[r2SCAN+rVV10] (13-1)-oriented SnCu2Se2S surface (Cc): specific surface energy = 0.47 J m⁻²
[DFT-r2SCAN] SnZn12Mg3S16 (I-43m), non-spin-polarized: formation energy from the elements = -1.02 eV atom⁻¹
[DFT-HSE06] VLuO4 (Cmcm): formation energy from the elements = -3.04 eV atom⁻¹
[DFT-r2SCAN] Be4MnTi (F-43m): net magnetization = 0.17 μB per atom
[DFT-r2SCAN] (01-1)-oriented Fe19Si12O48 surface (P-1) (remark: perhaps lowered by a distortion): specific surface energy = 0.90 J m⁻²
[DFT-PBEsol] PrNiSi2 (Cmcm), (101) surface, no spin: electron work function = 3.88 eV
[DFT-r2SCAN] Sn3CoFe2 (Cmmm), O in an interstitial position (remark: with a doubt in its output): E_b of one added O atom = 2.05 eV
[r2SCANh] rocksalt InN: formation energy from the elements = 0.07 eV atom⁻¹; vs experiment: InN (P63mc): formation enthalpy -4.8 kcal/mol (298 K)
[the study of doping limits (r2SCAN, against HSE06's band edges)] In3AgSb2Te2 (P-4m2): n-type doping limit (E_CBM − E_F) = -0.48 eV, p-type dopability limit above the valence band edge = 0.20 eV, max(n-type doping limit below CBM, p-type doping limit above VBM) = 0.20 eV
[r2SCANh] ordered ZnGe0.5Si0.5P2 (I-4): net magnetization = 0.00 μB per atom
[DFT-r2SCAN] Mn5GeSi2 (Amm2), interstitial Al (remark: with one Si atom pushed out of its site): insertion voltage V_ins (one Al atom added) = -0.47 V, lattice volume expansion due to a single aluminum interstitial = 12.6 Å3
[DFT-r2SCAN] γ-Ti3O5 (C2/c): net magnetization = 0.25 μB per atom